First-principles data

formula  space group  system  method  calculated E_gap [eV]  expt.
ordered Ge0.125Si0.875  P-4m2  uniaxial [001] strain of -3%  HSEsol  0.58  -
Ba2AuP  Fm-3m  -  HSE  1.03  -
α-SnS  Pnma  -  MS-B86bl  1.00  band gap 1.07 eV
Ba3Hf2O7  I4/mmm  biaxial ε_∥ = -1.5%, (100) plane  B3PW91  5.43  -
NbZn6Sn  P4/mmm  -  r²SCAN  0.00  -
SrZrO2Te  P4mm  -  HSE  1.85  -
Cs3La3Te5S  Cm  -  HSE  2.44  -
BeZn3S4  P-43m  -  evGW0@PBEsol  4.15  -